tetragonal GaZr4Si (I422, tetragonal), under 1.5 GPa / optPBE-vdW / density of states within about 0.2 eV of the Fermi level 0.773 states/eV per atom
PuNi5 (P6/mmm) / GGA-PBEsol (remark: doubtful) / magnetic moment 0.5 μB/atom